{"compound": "gaseous NbF5", "system": "at 10 Pa with 100 Pa N2 as the bath gas", "method": "unimolecular rate theory on CCSD(T)//PBE0-D3(BJ)", "remark": "the same calculation in ωB97M-V missed its lab check on main-group rates; faster routes may be missing", "upper-limit log10 k_tot (k_tot in s⁻¹), single-step unimolecular dissociation, all channels, 100 °C": -55.3, "upper-limit log10 k_tot (k_tot in s⁻¹), single-step unimolecular dissociation, all channels, 200 °C": -38.6, "upper-limit log10 k_tot (k_tot in s⁻¹), single-step unimolecular dissociation, all channels, 300 °C": -28.7, "upper-limit log10 k_tot (k_tot in s⁻¹), single-step unimolecular dissociation, all channels, 400 °C": -21.8}
{"compound": "gaseous PhMe", "system": "at 10 Pa with 100 Pa N2 as the bath gas", "method": "unimolecular rate theory on ωB97M(2)//PBE0-D3(BJ)", "remark": "the same calculation in ωB97M-V missed its lab check on main-group rates; faster routes may be missing", "upper-limit log10 k_tot (k_tot in s⁻¹), single-step unimolecular dissociation, all channels, 100 °C": -37.2, "upper-limit log10 k_tot (k_tot in s⁻¹), single-step unimolecular dissociation, all channels, 200 °C": -25.9, "upper-limit log10 k_tot (k_tot in s⁻¹), single-step unimolecular dissociation, all channels, 300 °C": -18.5, "upper-limit log10 k_tot (k_tot in s⁻¹), single-step unimolecular dissociation, all channels, 400 °C": -13.3, "temperature where the upper bound to the summed rate of one-step unimolecular decomposition pathways equals 0.01 s⁻¹ [°C]": 800}
{"compound": "gaseous Zr(N(CH3)2)4", "system": "at 10 Pa with 100 Pa N2 as the bath gas", "method": "unimolecular rate theory on ωB97M(2)//PBE0-D3(BJ)", "remark": "the same calculation in ωB97M-V missed its lab check on main-group rates", "upper-limit log10 k_tot (k_tot in s⁻¹), single-step unimolecular dissociation, all channels, 100 °C": -11.5, "upper-limit log10 k_tot (k_tot in s⁻¹), single-step unimolecular dissociation, all channels, 200 °C": -6.3, "upper-limit log10 k_tot (k_tot in s⁻¹), single-step unimolecular dissociation, all channels, 300 °C": -2.5, "upper-limit log10 k_tot (k_tot in s⁻¹), single-step unimolecular dissociation, all channels, 400 °C": 0.5, "temperature where the upper bound to the summed rate of one-step unimolecular decomposition pathways equals 0.01 s⁻¹ [°C]": 315}
{"compound": "gaseous Al(EtCp)I2", "system": "at 10 Pa with 100 Pa N2 as the bath gas", "method": "unimolecular rate theory on r²SCAN-D4//PBE0-D3(BJ)", "remark": "the same calculation in ωB97M-V missed its lab check on main-group rates; faster routes may be missing", "upper-limit log10 k_tot (k_tot in s⁻¹), single-step unimolecular dissociation, all channels, 100 °C": -10.2, "upper-limit log10 k_tot (k_tot in s⁻¹), single-step unimolecular dissociation, all channels, 200 °C": -5.3, "upper-limit log10 k_tot (k_tot in s⁻¹), single-step unimolecular dissociation, all channels, 300 °C": -2.0, "upper-limit log10 k_tot (k_tot in s⁻¹), single-step unimolecular dissociation, all channels, 400 °C": 0.2, "temperature where the upper bound to the summed rate of one-step unimolecular decomposition pathways equals 0.01 s⁻¹ [°C]": 300}
{"compound": "gaseous MoI3", "system": "at 10 Pa with 100 Pa N2 as the bath gas", "method": "unimolecular rate theory on PBE0-D3(BJ)", "remark": "the same calculation in ωB97M-V missed its lab check on main-group rates", "upper-limit log10 k_tot (k_tot in s⁻¹), single-step unimolecular dissociation, all channels, 100 °C": -21.1, "upper-limit log10 k_tot (k_tot in s⁻¹), single-step unimolecular dissociation, all channels, 200 °C": -14.2, "upper-limit log10 k_tot (k_tot in s⁻¹), single-step unimolecular dissociation, all channels, 300 °C": -9.8, "upper-limit log10 k_tot (k_tot in s⁻¹), single-step unimolecular dissociation, all channels, 400 °C": -6.7, "temperature where the upper bound to the summed rate of one-step unimolecular decomposition pathways equals 0.01 s⁻¹ [°C]": 655}
{"compound": "gaseous Al(CH3)F2", "system": "at 10 Pa with 100 Pa N2 as the bath gas", "method": "unimolecular rate theory on ωB97M-V//PBE0-D3(BJ)", "remark": "this method missed its lab check on main-group rates", "upper-limit log10 k_tot (k_tot in s⁻¹), single-step unimolecular dissociation, all channels, 100 °C": -33.6, "upper-limit log10 k_tot (k_tot in s⁻¹), single-step unimolecular dissociation, all channels, 200 °C": -22.8, "upper-limit log10 k_tot (k_tot in s⁻¹), single-step unimolecular dissociation, all channels, 300 °C": -15.9, "upper-limit log10 k_tot (k_tot in s⁻¹), single-step unimolecular dissociation, all channels, 400 °C": -11.2, "temperature where the upper bound to the summed rate of one-step unimolecular decomposition pathways equals 0.01 s⁻¹ [°C]": 785}
{"compound": "gaseous Co(tmeda)Cl2", "system": "10 Pa in 100 Pa of N2, tmeda: tetramethylethylenediamine", "method": "unimolecular rate theory on r²SCAN-D4//PBE0-D3(BJ)", "remark": "the same calculation in ωB97M-V missed its lab check on main-group rates", "upper-limit log10 k_tot (k_tot in s⁻¹), single-step unimolecular dissociation, all channels, 100 °C": -10.5, "upper-limit log10 k_tot (k_tot in s⁻¹), single-step unimolecular dissociation, all channels, 200 °C": -4.4, "upper-limit log10 k_tot (k_tot in s⁻¹), single-step unimolecular dissociation, all channels, 300 °C": -0.4, "upper-limit log10 k_tot (k_tot in s⁻¹), single-step unimolecular dissociation, all channels, 400 °C": 2.4, "temperature where the upper bound to the summed rate of one-step unimolecular decomposition pathways equals 0.01 s⁻¹ [°C]": 255}
{"compound": "gaseous CH3CH(CH3)NCHCHNC(CH2)CH3", "system": "at 10 Pa with 100 Pa N2 as the bath gas", "method": "unimolecular rate theory on r²SCAN-D4//PBE0-D3(BJ)", "remark": "the same calculation in ωB97M-V missed its lab check on main-group rates; faster routes may be missing", "upper-limit log10 k_tot (k_tot in s⁻¹), single-step unimolecular dissociation, all channels, 100 °C": -15.4, "upper-limit log10 k_tot (k_tot in s⁻¹), single-step unimolecular dissociation, all channels, 200 °C": -8.1, "upper-limit log10 k_tot (k_tot in s⁻¹), single-step unimolecular dissociation, all channels, 300 °C": -3.3, "upper-limit log10 k_tot (k_tot in s⁻¹), single-step unimolecular dissociation, all channels, 400 °C": 0.0, "temperature where the upper bound to the summed rate of one-step unimolecular decomposition pathways equals 0.01 s⁻¹ [°C]": 335}
{"compound": "gaseous ZrBr3", "system": "at 10 Pa with 100 Pa N2 as the bath gas", "method": "unimolecular rate theory on r²SCAN-D4//PBE0-D3(BJ)", "remark": "the same calculation in ωB97M-V missed its lab check on main-group rates; a ground state's spin is unsure", "upper-limit log10 k_tot (k_tot in s⁻¹), single-step unimolecular dissociation, all channels, 100 °C": -47.4, "upper-limit log10 k_tot (k_tot in s⁻¹), single-step unimolecular dissociation, all channels, 200 °C": -34.6, "upper-limit log10 k_tot (k_tot in s⁻¹), single-step unimolecular dissociation, all channels, 300 °C": -26.4, "upper-limit log10 k_tot (k_tot in s⁻¹), single-step unimolecular dissociation, all channels, 400 °C": -20.7}
{"compound": "gaseous SiI2(CH3)2", "system": "10 Pa in 100 Pa of N2", "method": "unimolecular rate theory on PBE0-D3(BJ)", "remark": "the same calculation in ωB97M-V missed its lab check on main-group rates; faster routes may be missing", "upper-limit log10 k_tot (k_tot in s⁻¹), single-step unimolecular dissociation, all channels, 100 °C": -26.2, "upper-limit log10 k_tot (k_tot in s⁻¹), single-step unimolecular dissociation, all channels, 200 °C": -17.1, "upper-limit log10 k_tot (k_tot in s⁻¹), single-step unimolecular dissociation, all channels, 300 °C": -11.1, "upper-limit log10 k_tot (k_tot in s⁻¹), single-step unimolecular dissociation, all channels, 400 °C": -6.9, "temperature where the upper bound to the summed rate of one-step unimolecular decomposition pathways equals 0.01 s⁻¹ [°C]": 570}
{"compound": "gaseous CH3CHCH2", "system": "at 10 Pa with 100 Pa N2 as the bath gas", "method": "unimolecular rate theory on CCSD(T)//PBE0-D3(BJ)", "remark": "the same calculation in ωB97M-V missed its lab check on main-group rates; faster routes may be missing; the program warned about an electronic state", "upper-limit log10 k_tot (k_tot in s⁻¹), single-step unimolecular dissociation, all channels, 100 °C": -35.1, "upper-limit log10 k_tot (k_tot in s⁻¹), single-step unimolecular dissociation, all channels, 200 °C": -24.2, "upper-limit log10 k_tot (k_tot in s⁻¹), single-step unimolecular dissociation, all channels, 300 °C": -17.1, "upper-limit log10 k_tot (k_tot in s⁻¹), single-step unimolecular dissociation, all channels, 400 °C": -12.1, "temperature where the upper bound to the summed rate of one-step unimolecular decomposition pathways equals 0.01 s⁻¹ [°C]": 770}
{"compound": "gaseous N2O", "system": "at 10 Pa with 100 Pa N2 as the bath gas", "method": "unimolecular rate theory on PBE0-D3(BJ)", "remark": "the same calculation in ωB97M-V missed its lab check on main-group rates; the fastest channel needs a change of spin, so may be far slower", "upper-limit log10 k_tot (k_tot in s⁻¹), single-step unimolecular dissociation, all channels, 100 °C": -18.0, "upper-limit log10 k_tot (k_tot in s⁻¹), single-step unimolecular dissociation, all channels, 200 °C": -12.3, "upper-limit log10 k_tot (k_tot in s⁻¹), single-step unimolecular dissociation, all channels, 300 °C": -8.5, "upper-limit log10 k_tot (k_tot in s⁻¹), single-step unimolecular dissociation, all channels, 400 °C": -5.9, "temperature where the upper bound to the summed rate of one-step unimolecular decomposition pathways equals 0.01 s⁻¹ [°C]": 645}